Compound; Symmetry; Case; Method; Result
Ag5Al; #123; at 6 GPa; r²SCAN; "a-axis length 2.868 Å; lattice constant c 11.73 Å; volumetric mass density 9.741 g/cm3; average distance from each atom to its closest neighbor 2.787 Å; distance from silver to the closest atom in its first coordination shell 2.725 Å; first-shell Ag bond distance (max.) 2.882 Å"
In4As2PSb; #82; -; r²SCAN; "a-axis length 6.170 Å; lattice constant c 12.33 Å; volumetric mass density 5.392 g/cm3; average distance from each atom to its closest neighbor 2.631 Å; distance from indium to the closest atom in its first coordination shell 2.589 Å; first-shell In bond distance (max.) 2.792 Å"
HgP2; Pna21; +0.75% uniaxial strain along [001]; r²SCAN; "a-axis length 9.850 Å; b lattice parameter 5.430 Å; lattice constant c 5.191 Å; volumetric mass density 6.282 g/cm3; average distance from each atom to its closest neighbor 2.288 Å; distance from phosphorus to the closest atom in its first coordination shell 2.177 Å"
KLiMgTe2; #8; -; r²SCAN; "a-axis length 8.082 Å; b lattice parameter 4.669 Å; lattice constant c 8.367 Å; volumetric mass density 3.424 g/cm3; average distance from each atom to its closest neighbor 2.918 Å; Mg–neighbour distance averaged over the 4 closest atoms 2.835 Å"